hydroxylated α-cristobalite SiO2(101) (single silanols, 4.9 OH/nm²), band of the O-H stretch of weakly hydrogen-bonded OH bonded to Si (3 modes per cell) at the reacting site before the step Mg-O-H* + HfCl4 → Mg-O-HfCl3* + HCl (earlier: MgCp2 binds at O-H and loses Cp as CpH, then H2O replaces the grafted group's Cp with OH, releasing CpH), 1.6 nm² cell | PBEsol (remark: such values missed their lab check in r2SCAN+rVV10; other bonds also changed, which the equation doesn't show) | harmonic wavenumber (intensity-weighted mean): 3457 cm-1